GdPdIn (P-62m) by PBE → density 9.23 g/cm³, energy above competing phases -48 meV/atom, cohesive energy 4.05 eV/atom, states at Fermi level 0.89 per eV per atom
Cs2AgTaS4 (Fddd) by r2SCAN+rVV10 → density 4.46 g/cm³, energy above competing phases -30 meV/atom, cohesive energy 4.43 eV/atom
BaFeO2F (Imma) by r2SCAN → density 6.06 g/cm³, energy above competing phases 44 meV/atom, cohesive energy 5.37 eV/atom
CoRe2O8 (Cm) by r2SCAN+U → density 4.06 g/cm³, energy above competing phases 72 meV/atom [measured: CoRe2O8 (phase not stated): density 5.33 g/cm³]
PrPt3In5 (Amm2) by r2SCAN → density 11.18 g/cm³, energy above competing phases 101 meV/atom, states at Fermi level 0.53 per eV per atom
FeInCrF6 (I-4m2) by r2SCAN+U → density 4.29 g/cm³, energy above competing phases 59 meV/atom
CdI2-type cobalt(II) bromide by r2SCAN+rVV10 → density 5.00 g/cm³, cohesive energy 3.28 eV/atom [measured: density 4.909 g/cm³ (hexagonal, 298 K), cohesive energy 2.99 eV per atom (heats of formation)]
szomolnokite (FeSO4·H2O) (C2/c) by r2SCAN → density 3.10 g/cm³, energy above competing phases 4 meV/atom, cohesive energy 4.30 eV/atom [measured: density 3 g/cm³ (szomolnokite)]
delafossite silver ferrite (R-3m) by r2SCAN → density 6.57 g/cm³, energy above competing phases -6 meV/atom, cohesive energy 4.42 eV/atom [measured: density 6.39 g/cm³ (delafossite, single crystal, Berman balance in toluene)]
K2Mn3F12 (C222) by r2SCAN+U → density 3.12 g/cm³, energy above competing phases 74 meV/atom
ZrTcSi (Pnma) by r2SCAN → density 7.42 g/cm³, cohesive energy 6.34 eV/atom, states at Fermi level 0.581 per eV per atom
LaAgOS (P4/nmm) by r2SCAN → density 6.50 g/cm³, energy above competing phases -16 meV/atom, cohesive energy 5.37 eV/atom [measured: density 6.3 g/cm³ (directly measured, not from X-ray cell, measured density)]
AsSeS (Fdd2) by r2SCAN → density 3.73 g/cm³, energy above competing phases 42 meV/atom, cohesive energy 2.87 eV/atom
Cu3Co3O8 (C2221) by r2SCAN → density 6.15 g/cm³, energy above competing phases 41 meV/atom, cohesive energy 4.49 eV/atom
SrAg4As2 (R-3m) by r2SCAN → density 7.56 g/cm³, energy above competing phases 24 meV/atom, cohesive energy 3.10 eV/atom, states at Fermi level 0.08 per eV per atom
TlTaSe3 (Cmc21) by HSEsol → density 7.85 g/cm³